Calculated properties

1. CdZn4S2Te3 (space group R3m), +1.6% biaxial strain in the (10-10) plane: SCAN0 calculated band gap 2.0 eV
2. ZnSiSb2 (space group Pna21): vdW-DF2 calculated band gap 0.0 eV
3. silicon carbide (SiC) (space group I212121), under biaxial strain of -0.5% in the (001) plane: GGA-PBEsol calculated band gap 0.0 eV; vs observed: unstrained SiC (4H, P63mc): band gap = 3.2 eV (indirect)
4. Cu2ZnSnS2Te2 (space group Fmm2), at 4 GPa: rev-vdW-DF2 calculated band gap 0.0 eV
5. YAu5As (space group P4/mmm), same cell size and shape as YPt5As: vdW-DF3-opt2 calculated band gap 0.0 eV
6. YTeF (space group P63mc), on the lattice of YSeF: r²SCAN calculated band gap 1.9 eV
7. GaAl2NP2 (space group P3m1), under biaxial strain of +0.5% in the (0001) plane: vdW-DF-C09 (remark: doubtful: the gap is so narrow that the bands may be crossed or inverted) calculated band gap 0.1 eV
8. Ir2NiCuAl4 (space group Cmmm): HISS calculated band gap 0.0 eV
9. BaHfBi2 (space group R-3m), under biaxial strain of -2% in the (0001) plane: r²SCAN calculated band gap 0.0 eV
10. Pd5InAs (space group P4/mmm): HISS calculated band gap 0.0 eV
11. ordered Mg0.5Zn0.5O (space group P4/nmm), pressurized to 4 GPa: r2SCAN0 calculated band gap 5.2 eV; vs observed: Mg0.5Zn0.5O (alloy): band gap = 4.5 eV (film)
12. L12 Pt3Ag, [001] axis strained uniaxially by -1.6%: WC calculated band gap 0.0 eV
13. ordered Zr0.5Ti0.5 (space group P-6m2), (1,1) superlattice: GGA-PBEsol calculated band gap 0.0 eV
14. PtCuAl (space group Ama2): GAM (remark: doubtful: it relaxed to a cell whose proportions differ from the given one's by over 8%) calculated band gap 0.0 eV
15. TiPd (space group P4/nmm): HSE calculated band gap 0.0 eV
16. AlSnTe3 (space group P-31m), under biaxial strain of -1% in the (0001) plane: DFT-LDA calculated band gap 0.5 eV